Computed values

Within PET-OMat-S (machine-learned potential), rhombohedral BiCsS2 (No. 166) is found to have a VRH shear modulus G of 21.08 GPa, an E_VRH of 53.06 GPa, an elastic stiffness constant C11 of 65.29 GPa, an elastic stiffness constant C12 of 17.67 GPa, an elastic stiffness constant C13 of 24.31 GPa and an elastic stiffness constant C33 of 66.81 GPa.
Within PET-OMat-S (machine-learned potential), orthorhombic Ga5InSb6 (No. 25) is found to have a VRH shear modulus G of 25.42 GPa, an E_VRH of 63.27 GPa, a polycrystalline Poisson's ratio ν (Hill average) of 0.245, an empirical Vickers hardness estimate of 3.838 GPa, a polycrystalline P-wave velocity of 3.758 km/s and a vt (polycrystal) of 2.185 km/s.
hexagonal Pd5Ru (No. 189) was studied in SevenNet-l3i5 (machine-learned potential), where its VRH shear modulus G equals 52.69 GPa, its E_VRH equals 145.2 GPa, its elastic stiffness constant C11 equals 277.4 GPa, its elastic stiffness constant C12 equals 178.6 GPa, its elastic stiffness constant C13 equals 141.4 GPa and its elastic stiffness constant C33 equals 299.9 GPa.
Within MACE-MPA-0 (machine-learned potential), trigonal Zn3HgS2Te2 (No. 156) is found to have a VRH shear modulus G of 10.87 GPa, an E_VRH of 29.96 GPa, an elastic stiffness constant C11 of 53.84 GPa, an elastic stiffness constant C12 of 33.53 GPa, an elastic stiffness constant C13 of 27.71 GPa and an elastic stiffness constant C33 of 87.62 GPa.